DFT results

Compound  Space group  System  lab value  Functional  Remark  Result
Mg6CdZnO8  P4/mmm  neutral Mg vacancy (site 3 of 3), 32-atom cell, from the pure elements  -  MACE-MPA-0 (machine-learned potential)  -  formation energy 5.54 eV
CrFe4  C2/m, #12  (1 0 0) facet, 11.4 Å thick film  -  DFT (PBE)  doubtful  density of states within about 0.2 eV of the Fermi level 0.833 states/eV per atom; spin polarisation near the Fermi level 7.89 %; largest spin moment on one atom 2.643 μB
hcp Co  P6_3/mmc, #194  (0001) facet, 17.8 Å thick film  Co (β (HCP), P63/mmc): mean surface energy = 2.1 J/m²  DFT (PBEsol)  -  surface energy 2.53 J/m²
GaNbO4  C2/m, #12  (1 1 0) facet, 10.8 Å thick film  -  DFT (PBEsol)  -  ionization energy 7.21 eV